DFT results

Q: What does r²SCAN give for the 193Ir Mössbauer effect in LaIrSn<sub>3</sub> (Pmn2<sub>1</sub>, no. 31)?
A: The δ(Ir) relative to metallic Ir is -0.31 mm/s.